Simulation summary

indium(I) selenide (In2Se) in P21/m was studied in GGA-PBEsol, where its bulk modulus equals 39 GPa.
CuIn2Se3Cl in Cm was studied in GGA-PBEsol, where its bulk modulus equals 24 GPa.
Within PET-OMat-S (machine-learned potential), NiZnGeO4 in Cmcm (remark: not the ground state) is found to have a bulk modulus of 136 GPa.
Fe4Pd3Ni in C2/m was studied in SevenNet-0 (machine-learned potential), where its bulk modulus equals 84 GPa.
Within GGA-PBEsol, ZrVMoGe2 in Pmc21 is found to have a bulk modulus of 175 GPa.
Within GGA-PBEsol, Ag2In2STe2Se in C2 is found to have a bulk modulus of 47 GPa.
Within GGA-PBEsol, CdAlAsSe in R3m is found to have a bulk modulus of 62 GPa.
chalcopyrite AgAlSe2 in I-42d was studied in PET-OMat-S (machine-learned potential), where its bulk modulus equals 52 GPa.
CsLu2Br7 in Cmmm was studied in r2SCAN meta-GGA, where its bulk modulus equals 31 GPa.
Within PET-OMat-S+D3(BJ) (machine-learned potential), MgAg2TiS4 in I-4 is found to have a bulk modulus of 63 GPa.
Ni3Cu7 in C2/m was studied in GGA-PBEsol, where its bulk modulus equals 188 GPa.
PdAuBi6 in R-3 was studied in GGA-PBEsol, where its bulk modulus equals 69 GPa.
Within GGA-PBEsol, CaNi2Ga2 in P4/nmm is found to have a bulk modulus of 98 GPa.
Within PET-OMat-S (machine-learned potential), Fe4Ir7Ni in P-3m1 is found to have a bulk modulus of 153 GPa.
Within r2SCAN meta-GGA, BaSr2TeS2 in Cc is found to have a bulk modulus of 41 GPa.
Within PET-MAD-S 1.6 (machine-learned potential), Pb3Sn2S2Se3 in R3m is found to have a bulk modulus of 51 GPa.
HfZr3O in Pm-3m was studied in MACE-MPA-0 (machine-learned potential), where its bulk modulus equals 125 GPa.
Within PET-OMat-S (machine-learned potential), W2IrPt in P4/mmm is found to have a bulk modulus of 299 GPa.
Within HISS, ordered SrMg0.5Zn0.5 in P4/mmm is found to have a bulk modulus of 21 GPa.
Within PET-OMat-S (machine-learned potential), Mg3VRh4 in P4/mmm is found to have a bulk modulus of 126 GPa.
Within PET-MAD-S 1.6+D3(BJ) (machine-learned potential), ordered HfS0.2Se1.8 in Cm is found to have a bulk modulus of 36 GPa.
ordered Al0.5Ga1.5SeSTe in P1 was studied in SevenNet-0 (machine-learned potential), where its bulk modulus equals 19 GPa.
Within PET-OMAD-S (machine-learned potential), V16ON in Cmmm is found to have a bulk modulus of 194 GPa.
ordered Mg0.25Cd0.75S0.5Te0.5 in Cm was studied in GGA-PBEsol, where its bulk modulus equals 48 GPa.